Calculations on the (11-20) surface of RuCoCu2 intermetallic (P3m1, no. 156) (thickness t = 6.4 Å) with DFT-PBEsol yield a magnetic moment of 0.5 μB per atom.